Simulation summary

NbSiAs [P4/nmm] / rev-vdW-DF2 / calculated density: 6.68 g cm⁻³ / energy relative to the most stable decomposition products: -63 meV atom⁻¹ / N(E_F): 0.20 per eV per atom
AlAcSi [P-6m2] / PBE / calculated density: 6.23 g cm⁻³ / energy relative to the most stable decomposition products: -89 meV atom⁻¹ / cohesive energy per atom: 4.47 eV per atom / N(E_F): 0.23 per eV per atom
N2BrCl [Pmma] / r2SCAN+D4 / calculated density: 1.91 g cm⁻³ / energy relative to the most stable decomposition products: 33 meV atom⁻¹
CrBaO3 [P4/mmm] / r2SCAN+rVV10 / calculated density: 6.63 g cm⁻³ / cohesive energy per atom: 5.57 eV per atom
Cs2RuONI5 [Pnma] / r2SCAN+rVV10 / calculated density: 4.75 g cm⁻³ / energy relative to the most stable decomposition products: 42 meV atom⁻¹ / cohesive energy per atom: 3.24 eV per atom
NaSbP2Se6 [P2_1] / r2SCAN+rVV10 / calculated density: 4.42 g cm⁻³ / energy relative to the most stable decomposition products: 13 meV atom⁻¹ / cohesive energy per atom: 3.11 eV per atom
La2NICl2 [Ima2] / r²SCAN / calculated density: 4.94 g cm⁻³ / energy relative to the most stable decomposition products: 5 meV atom⁻¹ / cohesive energy per atom: 5.07 eV per atom
BeLiP [P6_3mc] / PBEsol / calculated density: 2.21 g cm⁻³ [experiment: BeLiP (anti-PbFCl type, P4/nmm): density = 1.98 g/cm³]